DFT-LDA run on Mg2CoPtSb2 in No. 115 finished: electronic DOS in a window of about ±0.4 eV centered on the Fermi energy = 0.640 states/eV per atom
SCAN+rVV10 run on Ru3NiSi2 in No. 115 finished: ΔHf = -0.2 eV/atom
GGA-PBEsol run on Mg2Hg2SSeTe2 in No. 35 finished: average electron effective mass = 0.07 m_e
DFT-LDA run on Sc3RuLiAg in No. 139 (remark: doubtful: it includes the strain energy of another functional's geometry) finished: mixing enthalpy with respect to P4/mmm Sc3RuAg2 and P4/mmm Sc3RuLi2 = -41.17 meV atom⁻¹
r²SCAN run on LaNiAl4Ge2 in No. 166, -1% biaxial strain in the (0001) plane finished: length of lattice vector a = 4.081 angstrom, c-axis lattice parameter = 31.95 angstrom, density ρ = 4.873 g/cm3, avg. NN distance rNN = 2.531 angstrom, shortest Ge–X distance (X in the first shell) = 2.553 angstrom, longest Ge bond length in the first coordination shell = 3.060 angstrom
optB88-vdW run on Sn2HfS2Se4 in P3m1 finished: calculated energy band gap = 0.5 eV
GGA-PBEsol run on TlInCd2F4Cl2 in No. 107, at 4 GPa finished: volume per atom = 19 Å³ per atom
PBEsol+DMFT run on WTiMoS6 in P3m1 finished: highest long-lived on-site d-electron moment in the paramagnetic (PM) phase = 0.043 μ_B, largest instantaneous d-shell magnetic moment = 1.733 μ_B, m*/m_band = 1.075